DFT results

Within DFT (PBEsol), Heusler ScNi2In is found to have an electronic DOS in a window of about ±0.2 eV centered on the Fermi energy of 0.638 states/eV per atom and an average vF of 4.831 10⁵ m/s.
Within DFT (PBE), Zr6GaSn in P-6m2 (-1% biaxial strain in the (0001) plane) is found to have a strain energy of 3.221 meV per atom and a direction-averaged in-plane stress σip (positive for tension) of -2.110 GPa.
Within DFT (r2SCAN), NbZrCrN3 in I4mm (remark: not the ground state) is found to have a computed bandgap energy of 0.0 eV.
Within DFT (PBE), TiWRuCu in P4mm is found to have a volume per atom of 15 Å^3/atom.
damiaoite (PtIn2) was studied in DFT (PBEsol), where its electronic DOS in a window of about ±0.2 eV centered on the Fermi energy equals 0.379 states/eV per atom, its average vF equals 11.33 10⁵ m/s, its G_VRH equals 30.83 GPa, its VRH Young's modulus equals 84.51 GPa, its elastic modulus C11 equals 146.4 GPa and its elastic modulus C12 equals 89.92 GPa.
Within DFT (PBEsol), SnGe4Si in Imm2 (+1% (001) biaxial strain) is found to have a direction-averaged in-plane stress σip (positive for tension) of 1.071 GPa.
Heusler MnCo2Sb in Fm-3m was studied in DFT (PBEsol), where its incompressibility equals 180 GPa.
Mg2MnSe3 in C2/m was studied in DFT (PBEsol), where its me* equals 0.38 mₑ.